Task: estimate the HSE06 result for the (Ca_Hf + H_i) complex in monoclinic HfO2 (P21/c, no. 14) (charge 0, spin 1/2, about C1 symmetry, nucleus: Hf with 7 O at 2.04 to 2.24 Å, 3.45 Å from the atom with the most spin, mean of 2 alike) (remark: this charge is never the stable one; the isotropic part lacks core polarization).
Answer: ¹⁷⁷Hf principal hyperfine coupling constant (smallest in magnitude) -7.14 MHz, intermediate-magnitude principal value of the ¹⁷⁷Hf hyperfine tensor -8.05 MHz and ¹⁷⁷Hf HFC principal value A_ii (greatest in magnitude) -8.64 MHz